DFT results

| Compound | Space group | System | Method | Remark | Result |
|---|---|---|---|---|---|
| tetragonal BaFeRhP2 | I-4m2, #119 | (100) slab, film 3.8 angstroms in thickness | HSE06 | - | density of states within about 0.2 eV of the Fermi level 0.275 states/eV per atom; largest spin moment on one atom 2.971 μB |
| orthorhombic NaSi6 | Cmcm, #63 | - | LDA | - | volume 18.5 Å³/atom |
| α-cristobalite beryllium fluoride | P41212, #92 | (001) slab, film 5.0 angstroms in thickness | GW (G0W0 from r²SCAN) | doubtful | calculated band gap 12.83 eV |
| monoclinic CoPd4 | C2/m, #12 | - | PBEsol | doubtful: it relaxed to a cell whose proportions differ from the given one's by over 8% | volume 13.9 Å³/atom |
| TiSi2-type RuAl2 | - | Na_Al, on 1 of 32 sublattice sites | HSE06 | doubtful: it includes the strain energy of another functional's geometry | substitution energy 4.42 eV |
| Ta3Nb2C2N3 | P3m1 | neutral C-on-N antisite (next to 6 Nb), 40-atom cell | HSE06 | - | density of states within about 0.4 eV of the Fermi level 0.389 states/eV per atom |
| rhombohedral thallium(I) oxide (Tl2O) | R-3m, #166 | neutral V_Tl (site 2 of 2), simulation box of 24 atoms | HSE06 | - | calculated widest gap near the Fermi level 0.283 eV; calculated gap between filled and empty levels 0.268 eV; net spin moment of the cell 1 μB; largest spin moment on one atom 0.195 μB |
| monoclinic Zn4Si3GeO12 | Cm, #8 | - | r2SCAN | - | formation energy -2.29 eV/atom |
| Mn2GeI6 | P-31m | sheet, 1 layer | SCAN+rVV10 | not the ground state | electron affinity 3.48 eV |
| trigonal Hf3ZrBi2P2 | P3m1, #156 | - | HISS | - | density of states within about 0.4 eV of the Fermi level 0.215 states/eV per atom |
| tetragonal MgCu5O8 | I-4m2, #119 | Au_Cu (4-fold site), on 1 of 10 sublattice sites | r2SCAN | not the ground state; doubtful: this method may have relaxed the cell to another structure than the given one | substitution energy 2.62 eV |
| tetragonal CaRh2Al2 | P4/mbm, #127 | (100) slab, film 3.7 angstroms in thickness | HSE06 | - | calculated band gap 0.00 eV |
| CeIrAlH2 | P63/mmc | neutral C interstitial, 30-atom cell | PBEsol | - | density of states within about 0.4 eV of the Fermi level 1.430 states/eV per atom; spin polarisation near the Fermi level 21.33 %; largest spin moment on one atom 0.276 μB |
| monoclinic Pt4Ni3Al2 | C2/m, #12 | Pd_Pt (next to 4 Al, 4 Ni and 4 Pt), on 1 of 16 sublattice sites | vdW-DF | doubtful: it includes the strain energy of another functional's geometry | substitution energy 0.17 eV |
| hexagonal CuAuO2 | P63/mmc, #194 | (10-10) slab, film 7.7 angstroms in thickness | optPBE-vdW | - | density of states within about 0.2 eV of the Fermi level 0.541 states/eV per atom; largest spin moment on one atom 0.000 μB |
| cubic Fe2Al3Si | Fd-3m, #227 | - | LDA | doubtful: it includes the strain energy of another functional's geometry | formation energy -0.43 eV/atom |